Computed values

With r²SCAN, we obtain for BaMgO2 in R-3m a magnetic moment per atom of 0.00 Bohr magnetons per atom.

With r²SCAN, we obtain for the (20-1) surface of Zr2Ni6Cu in C2/m (no spin) a work function of 4.18 eV.

With r²SCAN, we obtain for the (3-2-12) surface of Zr3Pt4 in R-3 a work function of 4.14 eV.

With r2SCAN+U, we obtain for TiVO4 in C222_1 a largest atom-resolved magnetic moment of 0.81 μ_B, a J_s of 0.17 T and an E(lowest non-FM order) − E(FM) of 1 meV per magnetic atom.